Calculated properties

r2SCAN+rVV10 run on H-covered Ge(001)-2×1, reaction GeH3SiH3(g) + H* → GeH3* + SiH4(g) (exchange with a surface group; the molecule's Ge atom gives one of its own H atoms to the leaving group, and takes the surface's) at a surface Ge atom, 2.56 nm² cell finished: length of the new Ge-Ge bond in the product = 2.42 Å, length of the new Ge-H bond in the product = 1.53 Å